Computed values

r2SCAN gives the (103) surface plane of orthorhombic La3Rh4P4 [Immm, #71] a surface energy γ of 1.15 J m-2.
r2SCAN predicts that the (101) surface plane of tetragonal ZrAuGa2 [P4/mmm, #123] has a surface energy γ of 1.42 J m-2.
r2SCAN predicts that the (101) surface plane of tetragonal Sr3Ni2O6 [I4/mmm, #139] has a surface energy γ of 0.90 J m-2.
r²SCAN+U predicts that the (001) surface plane of monoclinic Ba2Mn(AsO4)2 [P21/c, #14] has a surface energy γ of 0.58 J m-2.
r2SCAN gives the (010) surface plane of orthorhombic Na2CdCl4 [Pbam, #55] a surface energy γ of 0.25 J m-2.
r2SCAN predicts that the (010) surface of Cu16Cd7ZnSi8S32 [Cm] has a surface energy γ of 0.64 J m-2.
r²SCAN+rVV10 gives the (0001) surface plane of PbSb2O6-type calcium metaantimonate a surface energy γ of 1.07 J m-2.
r²SCAN+rVV10 predicts that the (001) surface of Sc5Cu4Ag [P4/mmm] has a surface energy γ of 1.54 J m-2.
r2SCAN gives the (1-11) surface plane of triclinic Bi14MoO24 [P1, #1] a surface energy γ of 0.25 J m-2.
r2SCAN predicts that the (001) surface of CoIn8(PF6)7F6 [P-1] (remark: perhaps lowered by a distortion) has a surface energy γ of 0.17 J m-2.
r²SCAN+rVV10 gives the (102) surface plane of orthorhombic CdInBr3 [Pnma, #62] a surface energy γ of 0.22 J m-2.
r2SCAN predicts that the (11-22) surface plane of hexagonal BaSnGe3O9 [P-6c2, #188] has a surface energy γ of 1.09 J m-2.
r2SCAN gives the (211) surface of Co7Al [Fm-3m] a surface energy γ of 2.53 J m-2.
r2SCAN gives the (010) surface of Gd11ScAl20O48 [F222] (remark: may be polar) a surface energy γ of 2.09 J m-2.
r²SCAN+rVV10 predicts that the (023) surface plane of orthorhombic V3C2 [Cmcm, #63] has a surface energy γ of 3.03 J m-2.
r2SCAN predicts that the (111) surface plane of orthorhombic Hf3V2Ga6 [Pmmn, #59] has a surface energy γ of 1.88 J m-2.